Pt2TiHfSe8 (space group C2), atomically thin sheet, 2 layers thick / DFT-PBEsol (remark: doubtful: the k-points may have missed a band edge, or a crossing of bands) / theoretical bandgap energy 0.7 eV
CdGeN2, slab cut parallel to the (010) plane, ca. 14 Å thick, in the ordered crystal's own setting, outermost Cd sites occupied by Mg / HISS / theoretical bandgap energy 3.0 eV
VHgO3 (space group P-1) / EV93 / theoretical bandgap energy 2.0 eV
NbTi2Mg (space group P4/mmm), (110) facet, t_film = 4.7 Å / DFT-r2SCAN / theoretical bandgap energy 0.0 eV